{"formula": "Ba2MgB2S6", "sg": "R-3m", "xc": "r2SCAN with spin–orbit coupling", "valence-band spin splitting [meV]": 0.00, "valence-band spin-splitting strength αv [eV Å]": 0.00, "CB spin splitting [meV]": 0.00, "coefficient α of the linear-in-k spin splitting in the conduction band [eV Å]": 0.00}
{"formula": "SrPd2S3", "sg": "P41212", "xc": "r2SCAN with spin–orbit coupling", "valence-band spin splitting [meV]": 0.00, "CB spin splitting [meV]": 0.00}
{"formula": "TlCl4", "sg": "C2/m", "xc": "r2SCAN with spin–orbit coupling", "valence-band spin splitting [meV]": 0.00, "valence-band spin-splitting strength αv [eV Å]": 0.00, "CB spin splitting [meV]": 0.00, "coefficient α of the linear-in-k spin splitting in the conduction band [eV Å]": 0.00}
{"formula": "KLiS", "sg": "P4/nmm", "xc": "r2SCAN with spin–orbit coupling", "valence-band spin splitting [meV]": 0.00, "valence-band spin-splitting strength αv [eV Å]": 0.00, "CB spin splitting [meV]": 0.00, "coefficient α of the linear-in-k spin splitting in the conduction band [eV Å]": 0.00}
{"formula": "YTeO4F", "sg": "C2/m", "xc": "r2SCAN with spin–orbit coupling", "valence-band spin splitting [meV]": 0.00, "valence-band spin-splitting strength αv [eV Å]": 0.00, "CB spin splitting [meV]": 0.00, "coefficient α of the linear-in-k spin splitting in the conduction band [eV Å]": 0.00}
{"formula": "Tl2Bi2SnS6", "sg": "P-31m", "xc": "r2SCAN with spin–orbit coupling", "valence-band spin splitting [meV]": 0.00, "valence-band spin-splitting strength αv [eV Å]": 0.00, "CB spin splitting [meV]": 0.00, "coefficient α of the linear-in-k spin splitting in the conduction band [eV Å]": 0.00}
{"formula": "Sr(BF4)2", "sg": "C2/m", "xc": "r2SCAN with spin–orbit coupling", "valence-band spin splitting [meV]": 0.00, "valence-band spin-splitting strength αv [eV Å]": 0.00, "CB spin splitting [meV]": 0.00, "coefficient α of the linear-in-k spin splitting in the conduction band [eV Å]": 0.00}
{"formula": "Rb2KGaSb2", "sg": "Ibam", "xc": "r2SCAN with spin–orbit coupling", "valence-band spin splitting [meV]": 0.00, "valence-band spin-splitting strength αv [eV Å]": 0.00, "CB spin splitting [meV]": 0.00, "coefficient α of the linear-in-k spin splitting in the conduction band [eV Å]": 0.00}
{"formula": "Mg2SiO4", "sg": "I-42d", "xc": "r2SCAN with spin–orbit coupling", "valence-band spin splitting [meV]": 3, "CB spin splitting [meV]": 0.00}
{"formula": "Ba2CdS3", "sg": "Pnma", "xc": "r2SCAN with spin–orbit coupling", "valence-band spin splitting [meV]": 0.00, "valence-band spin-splitting strength αv [eV Å]": 0.00, "CB spin splitting [meV]": 0.00, "coefficient α of the linear-in-k spin splitting in the conduction band [eV Å]": 0.00}
{"formula": "Na2MgGeBr6", "sg": "R3", "xc": "r2SCAN with spin–orbit coupling", "valence-band spin splitting [meV]": 14, "valence-band spin-splitting strength αv [eV Å]": 0.10, "CB spin splitting [meV]": 0.00, "coefficient α of the linear-in-k spin splitting in the conduction band [eV Å]": 0.06}
{"formula": "NaCuAl2Se4", "sg": "I-42m", "xc": "r2SCAN with spin–orbit coupling", "valence-band spin splitting [meV]": 0.00, "valence-band spin-splitting strength αv [eV Å]": 0.08, "CB spin splitting [meV]": 0.00, "coefficient α of the linear-in-k spin splitting in the conduction band [eV Å]": 0.06}